orthorhombic Be2CdS2Se (Imm2); PET-OMat-S (machine-learned potential); formation enthalpy -0.81 eV per atom
orthorhombic tridymite (O2Si) (C222_1), ε_biax = +2% in the (100) plane, all other strains zero; HISS; calculated bandgap energy 8.20 eV [lab value: unstrained O2Si (amorphous, fused silica): band gap 9.0 eV (298 K)]
trigonal AlIn3N3Sb (P3m1); PET-OMat-S (machine-learned potential); atomic volume 18.9 Å3/atom
Heusler AlCu2Ti; HSE06; density of electronic states g(E) within roughly 0.2 eV on either side of the Fermi level 0.335 states/eV per atom; average v_F 6.413 10⁵ m/s
cubic HHfN (F-43m); r²SCAN; frequency of the lowest Γ-point optical mode (negative values denote imaginary frequencies) 377.8 cm-1
tetragonal indium silicide (In2Si) (I4/mcm); r²SCAN; atomic volume 22.9 Å3/atom
Ba3CaSe4 (P4/mmm), -4.5% uniaxial strain along [110]; PET-OMat-S (machine-learned potential); total energy per atom referenced to zero strain 21.49 meV atom⁻¹; longitudinal stress in uniaxial tension (+) or compression (−) -4.779 GPa
tetragonal intermetallic LaTi2Ir2 (I4/mmm); PET-MAD-S 1.6 (machine-learned potential) (remark: without LO-TO splitting); highest optical phonon frequency at Γ 282 cm-1